Simulation summary

| Formula | Method | Remark | Stretched C-O bond length in the TS geometry (bond breaking) [Å] | Modulus of the imaginary harmonic frequency of the transition structure on a rigid slab [cm^-1] | Transition-state net Bader charge of the adsorbate [e] | Zero-point energy contribution to the forward activation barrier [eV] |
|---|---|---|---|---|---|---|
| elementary step CO* -> C* + O* on the Mo(111) surface | rev-vdW-DF2 | - | 1.76 | 460 | -1.73 | -0.05 |
| the reaction COOH* → CO* + OH* on Ru(10-15) | rev-vdW-DF2 | - | 1.62 | 256 | -0.48 | -0.08 |
| the reaction CO* → C* + O* on N-terminated ε-TaN(10-11) | rev-vdW-DF2 | - | 2.11 | 286 | -1.87 | -0.04 |
| dissociation of adsorbed HCO into adsorbed CH and an adsorbed O atom on Si-terminated PtSi(011) (axes b < a < c) | rev-vdW-DF2 | - | 2.39 | 236 | -2.00 | -0.08 |
| elementary step CHOH* → CH* + OH* on IrAl(110) with mixed Al/Ir termination | rev-vdW-DF2 | - | 2.00 | 228 | -0.90 | -0.08 |
| decomposition of surface-bound CH3CO to surface-bound CH3C and oxygen adatom on Pt(111) | rev-vdW-DF2 | - | 1.94 | 492 | -0.53 | -0.07 |
| bond scission in CHOH* to give CH* and OH* on ZrSi2(021) with Si termination (axis convention c < a < b) | rev-vdW-DF2 | - | 2.07 | 319 | -1.57 | -0.09 |
| decomposition of surface-bound CH2C(O)O to surface-bound CH2CO and oxygen adatom on Cu(111) | rev-vdW-DF2 | - | 2.27 | 150 | -0.90 | -0.07 |
| the reaction CH3CCHC(CH2)O* → CH3CCHCCH2* + O* on Sc/Si-terminated ScSi(010) (axes c < a < b) | rev-vdW-DF2 | - | 1.71 | 333 | -2.56 | -0.08 |
| decomposition of surface-bound CH3C(O)O to surface-bound CH3CO and oxygen adatom on Ir(111) | rev-vdW-DF2 | - | 1.69 | 377 | -0.79 | -0.08 |
| HCHO(ads) → CH2(ads) + O(ads) on Si-terminated NbSi2(10-12) | rev-vdW-DF2 | the surface itself rearranges | 1.77 | 499 | -1.44 | -0.11 |
| decomposition CH3O* → CH3* + O* over Al-terminated γ-TiAl(110) | rev-vdW-DF2 | the program warned about an electronic state | 1.94 | 449 | -1.31 | -0.14 |
| decomposition of surface-bound CH2CO to surface-bound CH2C and oxygen adatom on Co(0001) | rev-vdW-DF2 | - | 1.78 | 505 | -1.07 | -0.03 |
| surface reaction CO2* → CO* + O* on the Si-terminated MnP-type RhSi(011) surface (axes b < a < c) | rev-vdW-DF2 | - | 2.04 | 292 | -1.32 | -0.05 |
| CH3O(a) → CH3(a) + O(a) on NiAl(110)-Al/Ni | rev-vdW-DF2 | - | 1.98 | 563 | -1.21 | -0.11 |
| dissociation step *CHOH → *CH + *OH on the Al-terminated (001) facet of theta-phase CuAl2 | rev-vdW-DF2 | - | 1.97 | 417 | -1.90 | -0.08 |
| bond cleavage in CH2OH* yielding CH2* and OH* on a hexagonal MoSi2(10-11) surface terminated by Si atoms | rev-vdW-DF2 | - | 1.93 | 410 | -1.08 | -0.09 |
| the reaction CHOH* → CH* + OH* on Ni-terminated δ-Ni2Si(100) (axes b < a < c) | rev-vdW-DF2 | - | 2.01 | 301 | -0.99 | -0.08 |